[r²SCAN+U] monoclinic Ti2VO5 [C2/c, #15]: density = 4.40 g cm⁻³, decomposition energy (negative if stable) = 11 meV per atom
[r²SCAN+rVV10] orthorhombic BaYAgTe3 [Cmcm, #63]: decomposition energy (negative if stable) = -32 meV per atom
[r2SCAN] rhombohedral Fe3Cr5O12 [R3, #146]: ΔE_f = -2.13 eV per atom
[r²SCAN+rVV10] Tl2HfBr6 [P21/c]: magnetization M = 0.00 μ_B/atom
[r²SCAN+U] cubic Ba2TaMoO6 [Fm-3m, #225]: ΔE_f = -3.11 eV per atom
[r2SCAN] Ba2CaReO6 [Fm-3m]: ΔE_f = -2.78 eV per atom
[r2SCAN] SmMg3N3 [R3m] (remark: 4f levels left out): calculated smallest direct gap = 2.23 eV
[PBE] sulvanite-type Cu3NbS4: bulk modulus B_0 = 39 GPa